Simulation summary

B2 AlRh
functional: DFT (r2SCAN)
density of states within about 0.2 eV of the Fermi energy: 0.240 states/eV per atom
⟨vF⟩: 5.954 10⁵ m/s
shear modulus (VRH average): 105.8 GPa
VRH-averaged elastic modulus E: 272.7 GPa
νH: 0.288
longitudinal acoustic velocity (polycrystalline average): 6.601 km s⁻¹

PtNi2 (P-3m1)
functional: TPSS
density of states within about 0.2 eV of the Fermi energy: 1.452 states/eV per atom
⟨vF⟩: 2.999 10⁵ m/s
spin polarisation in the vicinity of the Fermi level: -75.04 %
largest on-site spin moment: 0.763 μB

InAlGe (P6_3/mmc)
functional: PBE+D3
remark: doubtful
density of states within about 0.2 eV of the Fermi energy: 0.409 states/eV per atom

D023 HfAl3 (I4/mmm)
functional: DFT (LDA)
density of states within about 0.2 eV of the Fermi energy: 0.289 states/eV per atom

W2MoSi6 (C2/m), -3% biaxial strain in the (001) plane
functional: DFT-PBEsol
density of states within about 0.2 eV of the Fermi energy: 0.098 states/eV per atom

VSn2S6, isolated sheet
functional: WC
remark: doubtful
density of states within about 0.2 eV of the Fermi energy: 0.418 states/eV per atom

TiWO4 (Cmmm), -2.4% equibiaxial strain in (001)
functional: DFT (r2SCAN)
density of states within about 0.2 eV of the Fermi energy: 0.634 states/eV per atom

NbTiSi4 (Amm2), on the lattice of HfTiSi4
functional: DFT (LDA)
density of states within about 0.2 eV of the Fermi energy: 0.440 states/eV per atom

Ag2In3 (C2/m), pressurized to 0.5 GPa
functional: vdW-DF-C09
density of states within about 0.2 eV of the Fermi energy: 0.343 states/eV per atom

SrPb3 (Pm-3m)
functional: DFT (LDA)
density of states within about 0.2 eV of the Fermi energy: 0.313 states/eV per atom

SiC (R3m)
functional: DFT-PBEsol
density of states within about 0.2 eV of the Fermi energy: 0.175 states/eV per atom

MnCuAl4 (I422)
functional: DFT-PBE
density of states within about 0.2 eV of the Fermi energy: 0.370 states/eV per atom
spin polarisation in the vicinity of the Fermi level: 45.63 %
largest on-site spin moment: 1.220 μB

WTaIrPt (Pmm2), pressurized to 4 GPa
functional: DFT-PBEsol
density of states within about 0.2 eV of the Fermi energy: 0.644 states/eV per atom
⟨vF⟩: 4.358 10⁵ m/s

Fe2PtNi (Cmmm), +3% equibiaxial strain in (010)
functional: DFT-PBEsol
density of states within about 0.2 eV of the Fermi energy: 0.698 states/eV per atom
⟨vF⟩: 3.847 10⁵ m/s
spin polarisation in the vicinity of the Fermi level: -51.54 %
largest on-site spin moment: 2.743 μB
⟨σ∥⟩ (tension positive): 8.062 GPa

CrFeCN (P3m1), -1.6% equibiaxial strain in (0001)
functional: DFT (LDA)
density of states within about 0.2 eV of the Fermi energy: 0.629 states/eV per atom
⟨vF⟩: 2.343 10⁵ m/s
spin polarisation in the vicinity of the Fermi level: -27.75 %
largest on-site spin moment: 1.251 μB

CrNbCSi (R3m), -2.4% biaxial strain in the (0001) plane, other dimensions held
functional: DFT-PBEsol
density of states within about 0.2 eV of the Fermi energy: 0.925 states/eV per atom
⟨vF⟩: 2.673 10⁵ m/s
largest on-site spin moment: 0.001 μB
elastic strain energy: 19.85 meV per atom
⟨σ∥⟩ (tension positive): -11.27 GPa